Si–Ge bond oxidation by aqueous HO₂⁻ in the Si(OSiH₃)₂(GeH₃)-GeH₃ cluster model of native-oxide-covered SiGe, reactants plus 3 explicit H2O, etchant conc. 1 M, multistep oxidative route; r²SCAN-D4/SMD//B3LYP-D4 (remark: this method missed its lab check; the change with temperature is unreliable; rough, as its top isn't a saddle; ωB97M-V's barriers for Ge and SiGe are far above those from measured etch rates); log10 of the Eyring rate per bond in s⁻¹ (80 °C, 1 mol/L of etchant): 6.5
the aqueous cleavage of the Si-H bond of Si(GeH3)(SiH3)2-H (a cluster model of SiGe) by OH⁻, 3 further explicit waters, etchant at 1 mol/L, associative path; r²SCAN-D4/SMD//B3LYP-D4 (remark: this method missed its lab check; the change with temperature is unreliable); log10 of the Eyring rate per bond in s⁻¹ (80 °C, 1 mol/L of etchant): -0.1
the aqueous cleavage of the Ge-H bond of GeH3-H by water, 3 further explicit waters, in pure water, direct path with no adduct; ωB97M-V/C-PCM//B3LYP-D4 (remark: this method missed its lab check; the change with temperature is unreliable; ωB97M-V's barriers for Ge and SiGe are far above those from measured etch rates); log10 of the Eyring rate per bond in s⁻¹ (80 °C, in pure water): -17.4; log10 of the Eyring rate per bond in s⁻¹ (160 °C, in pure water): -13.1
the aqueous cleavage of the Sn-O bond of Sn(OH)3-OIn(OH)2(H2O) (a cluster model of an oxide of In, Ga, Zn or Sn, such as IGZO or ITO) by water, 3 further explicit waters, in pure water, hydrolysis; r²SCAN-D4/SMD//B3LYP-D4 (remark: this method missed its lab check; the change with temperature is unreliable; the metal has fewer neighbors than in many solids, so may react far more easily than its film; the metal may hold too few waters; ωB97M-V's barriers on metals are below measured ones; forms with a further bridge, which can be much lower, were left out); log10 of the Eyring rate per bond in s⁻¹ (80 °C, in pure water): 5.4; log10 of the Eyring rate per bond in s⁻¹ (160 °C, in pure water): 6.7
OH⁻ attack on cluster-modeled low-k organosilicate (Si(CH₃)₂F-OSiH₃) in water with Si-O bond rupture, microsolvated by 3 extra waters, 1 mol/L etchant, associative route; ωB97M-V/C-PCM//B3LYP-D4 (remark: this method missed its lab check; the change with temperature is unreliable); log10 of the Eyring rate per bond in s⁻¹ (80 °C, 1 mol/L of etchant): 4.2
aqueous reaction Si(CH₃)₃-OSi(CH₃)₃ + H₃O⁺ (acid hydrolysis of the Si-O bond), direct mechanism with no adduct intermediate, 3 additional explicit waters, etchant concentration 1 mol/L; r²SCAN-D4/SMD//B3LYP-D4 (remark: this method missed its lab check; the change with temperature is unreliable; a structure keeps a stray imaginary mode; probably too high, as the hydronium must stay beside the bond); log10 of the Eyring rate per bond in s⁻¹ (80 °C, 1 mol/L of etchant): -2.4; log10 of the Eyring rate per bond in s⁻¹ (160 °C, 1 mol/L of etchant): -1.1
Si–O bond-breaking step in the wet etching of SiO₂ (modeled by the Si(OH)₃-OSiH₃ cluster) by CH3COOH(aq), microsolvated by 3 extra waters, 1 mol/L etchant, associative route; ωB97M-V/C-PCM//B3LYP-D4 (remark: this method missed its lab check; the change with temperature is unreliable); log10 of the Eyring rate per bond in s⁻¹ (80 °C, 1 mol/L of etchant): -2.0
Ge–H bond cleavage by H2O in the Ge(GeH₃)₂(SiH₃)–H cluster model of SiGe in aqueous solution, 3 additional explicit water molecules, pure water, direct pathway without an adduct; r²SCAN-D4/SMD//B3LYP-D4 (remark: this method missed its lab check; the change with temperature is unreliable; ωB97M-V's barriers for Ge and SiGe are far above those from measured etch rates); log10 of the Eyring rate per bond in s⁻¹ (80 °C, in pure water): -14.6; log10 of the Eyring rate per bond in s⁻¹ (160 °C, in pure water): -11.1
the aqueous cleavage of the Si-H bond of Si(OSiH3)3-H (a cluster model of silicon's native oxide) by OH⁻, 3 further explicit waters, etchant at 1 mol/L, associative path; ωB97M-V/C-PCM//B3LYP-D4 (remark: this method missed its lab check; the change with temperature is unreliable); log10 of the Eyring rate per bond in s⁻¹ (80 °C, 1 mol/L of etchant): 3.5
the aqueous cleavage of the In-P bond of InCl2(H2O)-PH2 (a cluster model of InP) by acid hydrolysis with H3O⁺, 3 further explicit waters, etchant at 1 mol/L, hydrolysis; ωB97M-V/C-PCM//B3LYP-D4 (remark: this method missed its lab check; the change with temperature is unreliable; the metal has fewer neighbors than in many solids, so may react far more easily than its film; the metal may hold too few waters; ωB97M-V's barriers on metals are below measured ones); log10 of the Eyring rate per bond in s⁻¹ (80 °C, 1 mol/L of etchant): -0.4; log10 of the Eyring rate per bond in s⁻¹ (160 °C, 1 mol/L of etchant): 0.0
breaking of the Si-O bond in a cluster model of SiO₂, Si(OSiH₃)(OH)F-OSiH₃, on reaction with HF₂⁻ in the aqueous phase, microsolvated by 3 extra waters, 1 mol/L etchant, associative route; DLPNO-CCSD(T)/CBS//B3LYP-D4 plus ωB97M-V/SMD solvation (remark: this method missed its lab check; the change with temperature is unreliable); log10 of the Eyring rate per bond in s⁻¹ (80 °C, 1 mol/L of etchant): 3.8
the aqueous cleavage of the Si-O bond of Si(OSiH3)F2-OSiH3 (a cluster model of SiO2) by water (helped by acetic acid), 3 further explicit waters, etchant at 1 mol/L, associative path; ωB97M-V/C-PCM//B3LYP-D4 (remark: this method missed its lab check; the change with temperature is unreliable); log10 of the Eyring rate per bond in s⁻¹ (80 °C, 1 mol/L of etchant): 2.6